Calculated properties

| Formula | System | Theory | Remark | Result |
|---|---|---|---|---|
| a regular Si-O bond near the interface of monoclinic HfO2(001) on amorphous SiO2 | 0.6 Å into the amorphous SiO2 from interface 1, total charge 0, reaction: Si-O + HCl → Si-Cl + H-O | r2SCAN+rVV10 | one path at one site in one model; the bonds that change differ from those named; an end point may not be fully relaxed; not checked against measurements | initial-state energy relative to the isolated neutral site and gas-phase HCl -0.39 eV; ETS − E(site⁰) − E(HCl, gas) 1.62 eV; final-state energy relative to the isolated neutral site and gas-phase HCl 0.94 eV |
| a regular Al-O bond near the interface of Al2O3 on cation-terminated In0.5Ga0.5As(001) | 1.3 Å into the amorphous Al2O3 from interface 1, the upper cation-terminated (001) face of In0.5Ga0.5As against Al2O3, total charge 0, reaction: among the atoms of Al-O + HCl, a step that breaks In-Cl, O-Al, Al-O and O-H and forms As-In, O-H, Al-O and Al-Cl | r2SCAN+rVV10 | one path at one site in one model; an end point may not be fully relaxed; not checked against measurements | initial-state energy relative to the isolated neutral site and gas-phase HCl -1.02 eV |